First-principles data

Calculations on WZn<sub>3</sub>O<sub>5</sub> (P1, triclinic) with r2SCAN yield a theoretical density of 7.05 g/cm³, an energy above the convex hull of competing phases of 75 meV atom⁻¹ and a cohesive energy per atom of 4.68 eV per atom.

With r2SCAN+U, we obtain for dititanium trioxide (Cmcm, orthorhombic) a theoretical density of 4.36 g/cm³. Experiment gives Ti2O3 (corundum type, R-3c) a density of 4486 kg/m³.

Calculations on copper dithiocyanate (P-1, triclinic) with rev-vdW-DF2 yield a theoretical density of 2.51 g/cm³, an energy above the convex hull of competing phases of 363 meV atom⁻¹ and a D(E<sub>F</sub>) of 0.24 per eV per atom. Experimentally, Cu(SCN)2 (P-1) has a density of 2.356 g/cm³.

Calculations on Y6B (R-3) with r2SCAN yield a theoretical density of 4.17 g/cm³, an energy above the convex hull of competing phases of 112 meV atom⁻¹, a cohesive energy per atom of 4.44 eV per atom and a D(E<sub>F</sub>) of 0.80 per eV per atom.

Calculations on Mn<sub>3</sub>SiO<sub>8</sub> (Immm, orthorhombic) with r2SCAN+U yield a theoretical density of 5.00 g/cm³ and an energy above the convex hull of competing phases of 44 meV atom⁻¹.

With r2SCAN, we obtain for SnIrO4 (Cmmm) a theoretical density of 9.05 g/cm³, an energy above the convex hull of competing phases of 93 meV atom⁻¹ and a D(E<sub>F</sub>) of 0.15 per eV per atom.

With r2SCAN, we obtain for GeRu<sub>2</sub>O<sub>5</sub> (Pmn2<sub>1</sub>, orthorhombic) a theoretical density of 7.20 g/cm³, an energy above the convex hull of competing phases of 82 meV atom⁻¹ and a cohesive energy per atom of 5.11 eV per atom.

With r2SCAN+rVV10, we obtain for Mg<sub>3</sub>O<sub>2</sub>S (C2/m, monoclinic) a theoretical density of 2.69 g/cm³, an energy above the convex hull of competing phases of 77 meV atom⁻¹ and a cohesive energy per atom of 4.88 eV per atom.

With r2SCAN+rVV10, we obtain for WHf<sub>2</sub>O<sub>7</sub> (P2<sub>1</sub>/c, monoclinic) a theoretical density of 9.21 g/cm³, an energy above the convex hull of competing phases of 23 meV atom⁻¹ and a cohesive energy per atom of 7.40 eV per atom.

With r2SCAN, we obtain for ordered Zr<sub>2.5</sub>Ti<sub>0.5</sub>N (Pmma, orthorhombic) (nonmagnetic calculation) a theoretical density of 6.35 g/cm³, a cohesive energy per atom of 6.39 eV per atom and a D(E<sub>F</sub>) of 0.502 per eV per atom.

Calculations on Al<sub>2</sub>InBS<sub>6</sub> (P3<sub>1</sub>, trigonal) with r2SCAN yield a theoretical density of 3.02 g/cm³, an energy above the convex hull of competing phases of 45 meV atom⁻¹ and a cohesive energy per atom of 4.25 eV per atom.

With r2SCAN, we obtain for Sr4CoP3 (P21/m) a theoretical density of 3.71 g/cm³ and a cohesive energy per atom of 3.78 eV per atom.

Calculations on nickel diselenide (R-3m, rhombohedral) with r2SCAN+rVV10 yield a theoretical density of 6.00 g/cm³, a cohesive energy per atom of 3.74 eV per atom and a D(E<sub>F</sub>) of 0.462 per eV per atom. As measured, NiSe2 (pyrite, Pa-3) has a density of 6.72 g/cm³ (powder, 298 K, pycnometry).

Calculations on rhombohedral BiAlO3 (R3c) with r2SCAN yield a theoretical density of 8.49 g/cm³, an energy above the convex hull of competing phases of 52 meV atom⁻¹ and a cohesive energy per atom of 5.13 eV per atom. As measured, BiAlO3 (R3c) has a density of 8.201 g/cm³ (perovskite, from unit-cell volume).

Calculations on SrZnSn5 (Cmc21) with r2SCAN yield a theoretical density of 5.58 g/cm³, an energy above the convex hull of competing phases of 83 meV atom⁻¹, a cohesive energy per atom of 2.98 eV per atom and a D(E<sub>F</sub>) of 0.04 per eV per atom.

With r2SCAN, we obtain for Y<sub>8</sub>O<sub>11</sub> (P2<sub>1</sub>2<sub>1</sub>2<sub>1</sub>, orthorhombic) (nonmagnetic calculation) a theoretical density of 4.91 g/cm³ and a cohesive energy per atom of 7.09 eV per atom.